rev-vdW-DF2 run on Mg2PBr (P-6m2) finished: density of states within about 0.4 eV of the Fermi level = 0.355 states/eV per atom
PBEsol run on Sn3PbGe4Si4 (Cm) finished: density of states within about 0.4 eV of the Fermi level = 0.068 states/eV per atom
r²SCAN run on Mo3WSi8 (Immm) finished: density of states within about 0.4 eV of the Fermi level = 0.091 states/eV per atom
PBE run on Sn2S3Se (P-3m1) finished: density of states within about 0.4 eV of the Fermi level = 0.231 states/eV per atom
PBEsol run on HfTiVN3 (P3m1) finished: density of states within about 0.4 eV of the Fermi level = 0.512 states/eV per atom
LDA run on HgV2S4 (Fd-3m) finished: density of states within about 0.4 eV of the Fermi level = 0.840 states/eV per atom, spin polarisation near the Fermi level = 84.32 %, largest spin moment on one atom = 1.688 μB
r2SCAN+rVV10 run on W2Ni3Si (P63/mmc), -1.5% strain along [0001], no Poisson relaxation finished: density of states within about 0.4 eV of the Fermi level = 0.849 states/eV per atom, energy relative to the unstrained cell = 4.790 meV/atom, uniaxial stress, positive in tension = -8.830 GPa
PBEsol run on SnSi7C4Ge4 (P3m1), +0.8% (0001) biaxial strain finished: density of states within about 0.4 eV of the Fermi level = 0.131 states/eV per atom, energy relative to the unstrained cell = 1.084 meV/atom, mean in-plane stress, positive in tension = 1.585 GPa
LDA run on CrOsO6 (P4/mbm), +1% (001) biaxial strain finished: density of states within about 0.4 eV of the Fermi level = 0.435 states/eV per atom
rev-vdW-DF2 run on VMoSe4 (P21/m), using the WMoSe4 cell parameters finished: density of states within about 0.4 eV of the Fermi level = 0.475 states/eV per atom, spin polarisation near the Fermi level = 8.28 %, largest spin moment on one atom = 0.730 μB
PBEsol run on Sn7Si5 (P3m1) finished: density of states within about 0.4 eV of the Fermi level = 0.194 states/eV per atom
PBEsol run on TaW (Cmmm) finished: density of states within about 0.4 eV of the Fermi level = 0.728 states/eV per atom
PBEsol run on ZrTiSi4 (P2/c) finished: density of states within about 0.4 eV of the Fermi level = 0.360 states/eV per atom
PBE run on delta-MoN (P63mc), +1.2% uniaxial strain along [0001] finished: density of states within about 0.4 eV of the Fermi level = 0.412 states/eV per atom
PBEsol run on Ru5Si3 (P63/mcm), using the Fe5Si3 cell parameters finished: density of states within about 0.4 eV of the Fermi level = 0.696 states/eV per atom
r²SCAN run on TeSeMoO9 (Amm2) (remark: doubtful) finished: density of states within about 0.4 eV of the Fermi level = 0.217 states/eV per atom